At the r2SCAN meta-GGA level, the (10-12) surface of Ti2InN MAX phase shows a surface energy of 1.8 J m⁻².

According to HSE06 hybrid DFT, BeSiO3 [R-3] has a calculated band-gap energy of 8.2 eV.

At the r2SCAN meta-GGA level, AuBO2 [I-4m2] shows a calculated band-gap energy of 0.8 eV.

At the r2SCAN+rVV10 level, Al2Se3 (dialuminum triselenide) [Cmce] (no spin) shows a heat of formation of -1.0 eV/atom. Experimentally, Al2Se3 (phase not stated) has a formation enthalpy of -540 kJ/mol (298 K).